DFT results

According to r2SCAN, cesium tin iodide in Cmmm, no. 65 has an electron density-of-states effective mass of 0.784 mₑ, a smallest principal value of the conduction-band effective mass tensor of 0.067 mₑ, a m*e along the heaviest axis of 5.476 mₑ, a CB to CB+1 separation ΔE at the CBM k-point of 0.37 eV, a DOS effective mass md* for holes of 0.459 mₑ and a mh* along the lightest direction of 0.126 mₑ.
According to PBEsol, SbAsF6 in Fdd2, no. 43 has a largest e33 over all crystal orientations of 1.18 C/m², a highest longitudinal piezoelectric charge constant of 53.6 pC/N, a largest g33 over all crystal orientations of 506.2 mV m/N, a largest shear component of the piezoelectric tensor dij of 99.0 pC/N, a maximum thickness-extensional electromechanical coupling k_t² of 37.5 % and a minimum principal strain per unit electric field along the polar axis of -37.6 pC/N.